Calculated properties

[HSE06 on r2SCAN geometries] InGaZnO₄ quenched into the amorphous state at 270 K ps⁻¹, O atom (bonded to 3 In and 1 Ga; 3.56 Å from the defect) at interstitial H (charge -1; as a hydroxyl; nearest metals Ga at 2.4 Å, In at 2.5 Å, Zn at 2.6 Å, In at 2.7 Å and Zn at 2.7 Å) (remark: such values missed their lab check; a learned potential made the glass; it may ionize in a larger cell; metals trap two of the electrons, and in HSE06 such forms are almost never as stable as charge +1; includes a lasting rearrangement of the glass): ¹⁷O quadrupole coupling constant (C_Q) = -3.01 MHz